DFT results

r²SCAN-D4/SMD//B3LYP-D4 gives the aqueous reaction SiF3(SiF3) + H2O2 → SiF3(OSiF3) + H2O (undissociated molecules at 1 mol/L in pure water, no explicit solvent) (remark: checked against only a few measurements) a reaction free energy at 25 °C of -578.5 kJ mol⁻¹.
r²SCAN-D4/SMD//B3LYP-D4 predicts that the reaction H2O2 + SiF(OH)2(GeH3) → H2O + SiF(OH)2(OGeH3) in aqueous solution (1 M in pure H2O, no dissociation, no explicit solvent waters) (remark: checked against only a few measurements) has a reaction free energy at 25 °C of -462.8 kJ mol⁻¹.